orthorhombic B2 Ca1 Ir2 (010) (Fddd), film 4.6 angstroms in thickness by DFT-PBEsol (remark: doubtful) -> density of states within about 0.2 eV of the Fermi level 0.361 states/eV per atom